DFT results

vdW-DF3-opt2 gives the neutral V_Sr defect (11-fold site) in Ge2 Pd1 Sr2 (space group C2/m) (30-atom cell, from the pure elements) (remark: doubtful: it includes the strain energy of another functional's geometry) a defect formation energy of 3.59 eV. r2SCAN+SOC gives a neutral Ta vacancy (14-fold site) in Ta3Ni2 (space group I4/mmm) (25-atom cell, Ta-rich) a defect formation energy of 3.28 eV. rSCAN predicts that the neutral He_i defect in Nb2SC MAX phase (32-atom cell, from the pure elements) (remark: doubtful: it includes the strain energy of another functional's geometry) has a defect formation energy of 3.40 eV. PET-OMat-S (machine-learned potential) predicts that a neutral Ca-on-Pd antisite (site 2 of 2) in Ca5Pd2Ge (space group Fmmm) (32-atom cell, from the pure elements) (remark: doubtful: a label or description may not fit the structure that was computed) has a defect formation energy of 3.29 eV. HSE06 hybrid DFT gives a neutral Mo vacancy in Nb2MoRu (space group P4/mmm) (32-atom cell, from the pure elements) (remark: doubtful: it includes the strain energy of another functional's geometry) a defect formation energy of 2.74 eV. r2SCAN+D3(BJ)-ATM gives the neutral V_S defect (site 2 of 6) in S6 Se1 Zn7 (space group R3m) (42-atom cell, from the pure elements) a defect formation energy of 4.25 eV. HSE06 hybrid DFT gives the neutral V_Mn defect in C6 Fe1 Mn2 N6 (space group P-31m) (30-atom cell, from the pure elements) (remark: doubtful: it includes the strain energy of another functional's geometry) a defect formation energy of 4.93 eV. rev-vdW-DF2 predicts that a neutral Ti interstitial in RbTi5Se8 (space group C2/m) (28-atom cell, from the pure elements) (remark: doubtful: it includes the strain energy of another functional's geometry) has a defect formation energy of -0.17 eV. r2SCAN+SOC gives the neutral v_Zr defect (11-fold site) in Sb2 V1 Zr6 (space group P31m) (27-atom cell, from the pure elements) (remark: doubtful: it includes the strain energy of another functional's geometry) a defect formation energy of 2.82 eV. DFT (PBEsol) predicts that the neutral Ti_Pd defect (next to 8 Pd and 4 Ti) in In1 Pd6 Ti1 (space group P4/mmm) (32-atom cell, from the pure elements) has a defect formation energy of -0.04 eV. r2SCAN meta-GGA predicts that a neutral Cu interstitial in Sr4PbO5 (space group I4) (30-atom cell, from the pure elements) has a defect formation energy of 4.06 eV. HSE06+D3(BJ) predicts that the neutral V_Sb defect in H1 S2 Sb1 (space group P-1) (32-atom cell, from the pure elements) (remark: doubtful: it includes the strain energy of another functional's geometry) has a defect formation energy of 2.91 eV.